DFT results

melt-quenched amorphous In0.08Ge0.13Te0.2Se0.59 by r²SCAN with HSE06's shift (remark: a learned potential made the glass; this method failed a lab check: Tauc gap, between like materials) -> calculated Tauc band gap 1.12 eV
melt-quenched amorphous Ge0.29As0.25Se0.46 by r²SCAN with HSE06's shift (remark: a learned potential made the glass; this method failed a lab check: Tauc gap, between like materials) -> calculated Tauc band gap 1.28 eV
melt-quenched amorphous Ge0.37As0.15Sb0.13Te0.35 by r²SCAN with HSE06's shift (remark: a learned potential made the glass; this method failed a lab check: Tauc gap, between like materials) -> calculated Tauc band gap 0.441 eV
melt-quenched amorphous Ge0.49Sb0.17Se0.34 by r²SCAN with HSE06's shift (remark: a learned potential made the glass; this method failed a lab check: Tauc gap, between like materials) -> calculated Tauc band gap 0.472 eV
melt-quenched amorphous Hf0.63Si0.3Mg0.07O1.93 by r²SCAN with HSE06's shift (remark: a learned potential made the glass) -> calculated Tauc band gap 5.92 eV, refractive index at 633 nm 1.879
amorphous Si14Ge5Se81 by r²SCAN with HSE06's shift (remark: a learned potential made the glass; this method failed a lab check: Tauc gap, between like materials) -> calculated Tauc band gap 1.75 eV
amorphous Sn64Si20Zn16 oxide by r²SCAN with HSE06's shift (remark: a learned potential made the glass) -> calculated Tauc band gap 2.61 eV, refractive index at 633 nm 1.945
melt-quenched amorphous Zr0.63Al0.37O1.81 by r²SCAN with HSE06's shift (remark: a learned potential made the glass) -> calculated Tauc band gap 5.35 eV, refractive index at 633 nm 2.020
melt-quenched amorphous Zr0.66Al0.22Ti0.12O1.89 by r²SCAN with HSE06's shift (remark: a learned potential made the glass) -> calculated Tauc band gap 4.46 eV, refractive index at 633 nm 2.120
melt-quenched amorphous silicon boron oxynitride (B/(Si+B) = 0.35, N/(N+O) = 0.54) by r²SCAN with HSE06's shift (remark: a learned potential made the glass) -> calculated Tauc band gap 4.72 eV, refractive index at 633 nm 1.748
melt-quenched amorphous Sn0.52In0.2W0.18Zn0.1O1.98 by r²SCAN with HSE06's shift (remark: a learned potential made the glass) -> calculated Tauc band gap 3.24 eV, refractive index at 633 nm 2.030
melt-quenched amorphous Hf0.51Zr0.25Si0.12Ta0.12O2.06 by r²SCAN with HSE06's shift (remark: a learned potential made the glass) -> calculated Tauc band gap 5.17 eV, refractive index at 633 nm 2.061